{"formula": "YScPt4Al2", "sg": "P-6m2", "case": "neutral aluminum on the yttrium site, supercell of 32 atoms", "xc": "r²SCAN+SOC", "density of states within about 0.4 eV of the Fermi level [states/eV per atom]": 0.427}
{"formula": "Ag4CuAl3(1 1 0) slab", "sg": "P2/m", "case": "12.3 Å slab", "xc": "N12", "density of states within about 0.2 eV of the Fermi level [states/eV per atom]": 0.301}
{"formula": "Ga2SSe2(0 1 0) slab", "sg": "Cm", "case": "9.4 Å slab", "xc": "DFT-HSE06", "calculated band gap [eV]": 2.85}
{"formula": "La2Au4ZnGa3", "sg": "C222", "case": "zirconium dopant on a lanthanum site, on 1 of 6 sublattice sites", "xc": "MACE-MPA-0 (machine-learned potential)", "substitution energy [eV]": 2.07}
{"formula": "MgY2O4", "sg": "Imma", "case": "zirconium dopant on an yttrium site (6-fold site), on 1 of 8 sublattice sites", "xc": "DFT-HSE06", "remark": "doubtful", "net spin moment of the cell [μB]": 0.250, "largest spin moment on one atom [μB]": 0.103}
{"formula": "KNa2VO4", "sg": "I-42m", "case": "(100) surface, 5.7 Å film", "xc": "HSE03", "electron affinity [eV]": 1.81}
{"formula": "Ag5Al", "sg": "Pmmn", "case": "neutral silver monovacancy (site 1 of 3), 24-atom simulation cell, Al-rich chemical potentials", "xc": "optPBE-vdW", "remark": "doubtful: it includes the strain energy of another functional's geometry", "formation energy [eV]": 0.55}
{"formula": "Y2Pd6B", "sg": "Fm-3m", "xc": "DFT-r2SCAN", "lattice constant a [Å]": 8.353}